Calculated properties

compound & system & theory & remark & BE(Si 2p3/2) relative to E_vac of the surface prior to adsorption (single-line experimental calibration) [eV] & Si 2p3/2 BE shift from the substrate signal [eV] \\
\hline
H–Si(100)(2×1) with one Si–H bond per dimer atom & surface Si atom (bonded to H and Si, and to 2 C of the adsorbate; 2.4 Å above the adsorbate-free surface's top heavy atom) beside reacted InMe3 (split into CH3In (on Si) and 2 × CH3 (on Si)), coverage 0.85 × 10¹⁴ cm⁻² & PBEsol ΔSCF on r²SCAN+rVV10 geometries & its lab check passed, but had no case like this; other products may be lower & 104.83 & 0.84 \\
dried a-SiO2 with strained, exposed Si atoms and 1.4 free OH groups per nm² & surface Si atom (bonded to 3 O, and to F of the adsorbate; 1.5 Å below the adsorbate-free surface's top heavy atom) beside reacted HfF4 (split into F2Hf (on O) and 2 × F (on Si)), coverage 0.69 × 10¹⁴ cm⁻² & HSE06 ΔSCF on r²SCAN+rVV10 geometries & its lab check passed, but had no case like this; one small patch, and a learned potential made the glass; the surface is metastable, as it has a lower form; other products may be lower & 109.52 & 0.67 \\